Na5InSe2S2 in P21 by DFT (LDA) -> orientationally averaged effective hole mass (harmonic average) 0.517 m_0